r2SCAN+rVV10 predicts that the reaction P (adatom) + Sb (top layer) → P (top layer) + Sb (adatom) (incorporation of an adatom) on GaSb(110) surface without adsorbates (1.58 nm² slab cell) has an avg. P-substrate bond distance (adatom) of 2.42 Å.